| crystal | symmetry | system | method | remark | result |
|---|---|---|---|---|---|
| Hf1 S4 Sn1 | No. 74 | - | DFT-PBEsol | - | E_f -0.95 eV atom⁻¹ |
| MgTe2 (magnesium ditelluride) | No. 58 | (010) face, 17.6 Å film | DFT (r2SCAN) | - | γ_surf 0.33 J/m² |
| Pt2 S1 Se3 | - | atomically thin sheet | optB88-vdW | doubtful | E_vac − E_CBM 4.78 eV |
| Ca1 Cs1 P1 | No. 129 | Sc dopant on a Ca site (Sc_Ca), 1 in 8 | vdW-DF3-opt2 | - | energy of substitution 0.58 eV |
| Co7 Ni2 Pd3 | No. 38 | - | DFT-PBEsol | - | DOS near E_F (about ±0.4 eV) 0.992 states/eV per atom; spin polarization near E_F -63.99 %; largest atomic spin magnetic moment 1.809 μ_B |
| Ti3Ir2NiGaSi2 | Amm2 | - | optB86b-vdW | - | DOS near E_F (about ±0.4 eV) 0.634 states/eV per atom |
| CaMgAuIn | - | (110) film, about 12 Å thick (on the ordered crystal's own axes) | DFT-PBEsol | - | DOS near E_F (about ±0.2 eV) 0.559 states/eV per atom |
| (110)-oriented Ir5 Ru1 surface | No. 123 | 7.6 Å film | PET-OMat-S (machine-learned potential) | - | γ_surf 2.97 J/m² |
| C1 Se1 Y2 | No. 166 | - | DFT-PBEsol | - | second-order elastic constant C33 194.6 GPa; second-order elastic constant C44 80.03 GPa; ν_VRH 0.218; polycrystalline longitudinal sound velocity 5.918 km s⁻¹; transverse sound velocity v_t of the polycrystalline aggregate 3.554 km s⁻¹; Debye temperature from elastic constants 434.9 K |
| Ge1 Ru6 Si5 | No. 47 | Ag dopant on a Ru site (Ag_Ru) (14-fold site), 1 in 12 | hybrid DFT (HSE06) | - | DOS near E_F (about ±0.4 eV) 0.244 states/eV per atom |
| Cd6 Pb2 S1 Se4 Te3 | No. 42 | - | hybrid DFT (HSE06) | - | E_f -0.57 eV atom⁻¹ |
| Ge1 Ru8 | No. 12 | - | DFT (r2SCAN) | - | calculated band gap 0.00 eV |
| TiNbGaC | P-6m2 | neutral C interstitial, 32-atom cell, from the pure elements | DFT (r2SCAN) | - | formation enthalpy 2.49 eV |
| Cu2 La5 Pd1 | No. 69 | Zn dopant on a Pd site (Zn_Pd), 1 in 4 | hybrid DFT (HSE06) | - | DOS near E_F (about ±0.4 eV) 0.976 states/eV per atom |
| CoIn2O4 (cobalt indate) | No. 227 | neutral In vacancy defect (Vac_In), 28-atom cell, from the pure elements | DFT-PBEsol | - | formation enthalpy 3.08 eV |
| Ba1 Ge4 Pd4 | No. 87 | - | DFT (r2SCAN) | - | lattice parameter a 8.656 Å; unit cell dimension c 4.809 Å; calculated density 7.868 g/cm3; average nearest-neighbor distance 2.603 Å; shortest interatomic contact 2.503 Å |